Computed values

We ran r2SCAN+SOC on Zr_{Al} (6-fold site) in Al3Cu2 [P-3m1] (on 1 of 27 sublattice sites) (remark: doubtful: it includes the strain energy of another functional's geometry) and found that its substitutional energy is 1.12 eV.